A substitutional Ni impurity at the Pb site (site 1 of 2) in Pb₃O₄ in Pbam, #55 (1 in 12) was studied in r2SCAN meta-GGA, where its length of lattice vector a equals 6.914 angstrom, its unit-cell parameter b equals 9.776 angstrom, its unit cell dimension c equals 3.360 angstrom, its average distance from the dopant site to its 6 nearest neighbors equals 1.937 angstrom and its volume change per atom equals -4.847 %.
Within r2SCAN meta-GGA, SnCuAu₂ in R3m, #160 is found to have a length of lattice vector a of 4.311 angstrom and a unit cell dimension c of 14.11 angstrom.
Within HSE06 hybrid DFT, a substitutional Br impurity at the Cl site in PdRb₂F₂Cl₂ in Cmmm, #65 (1 in 8) is found to have a length of lattice vector a of 8.421 angstrom, a unit-cell parameter b of 10.75 angstrom, a unit cell dimension c of 4.040 angstrom, an average nearest-neighbor distance at the doped site of 2.435 angstrom and a volume change per atom of 0.773 %.
A substitutional Ga impurity at the Ge site in GeSi₅ in Pmn2₁, #31 (1 in 4) was studied in r2SCAN meta-GGA, where its length of lattice vector a equals 3.871 angstrom, its unit-cell parameter b equals 11.60 angstrom, its unit cell dimension c equals 5.498 angstrom, its average distance from the dopant site to its 4 nearest neighbors equals 2.391 angstrom and its volume change per atom equals 0.163 %.
A substitutional Ti impurity at the vanadium site in VNb₂O₆ in P4₂/mnm, #136 (1 in 4) was studied in r2SCAN meta-GGA (remark: not the ground state), where its length of lattice vector a equals 4.767 angstrom, its unit cell dimension c equals 9.075 angstrom, its average distance from the dopant site to its 6 nearest neighbors equals 2.040 angstrom and its volume change per atom equals 0.143 %.
Within r2SCAN meta-GGA, Zn₂Hg₂Se₃Te in P4̄m2, #115 is found to have a length of lattice vector a of 4.238 angstrom and a unit cell dimension c of 12.14 angstrom.
Within r2SCAN+rVV10, CrPS₃Te in C2/m, #12 is found to have a length of lattice vector a of 11.75 angstrom, a unit-cell parameter b of 7.657 angstrom, a unit cell dimension c of 6.240 angstrom, a crystallographic density D_x of 3.631 g/cm3, an average nearest-neighbour interatomic distance of 2.174 angstrom and an interaxial angle β in the conventional cell of 90.70 °.
Within r2SCAN+D3(BJ), Hf₂SSe₃ in P3m1, #156 is found to have a length of lattice vector a of 3.717 angstrom and a unit cell dimension c of 12.22 angstrom.
Within r2SCAN meta-GGA, Pd₃IrAs₈ in R3̄, #148 is found to have a length of lattice vector a of 8.472 angstrom, a unit cell dimension c of 10.48 angstrom, a crystallographic density D_x of 8.490 g/cm3, an average nearest-neighbour interatomic distance of 2.443 angstrom and a shortest interatomic distance of 2.415 angstrom.
InGa3Te3S in Cm was studied in r2SCAN+D3(BJ), where its length of lattice vector a equals 6.965 angstrom, its unit-cell parameter b equals 4.027 angstrom, its unit cell dimension c equals 16.78 angstrom, its crystallographic density D_x equals 5.214 g/cm3, its average nearest-neighbour interatomic distance equals 2.566 angstrom and its avg. distance from In to its 4 NNs equals 2.574 angstrom.
Within r2SCAN meta-GGA, ZrHfCS in R3m, #160 is found to have a length of lattice vector a of 3.388 angstrom, a unit cell dimension c of 18.33 angstrom, a crystallographic density D_x of 8.583 g/cm3, an average nearest-neighbour interatomic distance of 2.385 angstrom and a shortest interatomic distance of 2.250 angstrom.
RhSc₆As₂ in P31m, #157 was studied in r2SCAN meta-GGA, where its length of lattice vector a equals 7.384 angstrom and its unit cell dimension c equals 3.839 angstrom.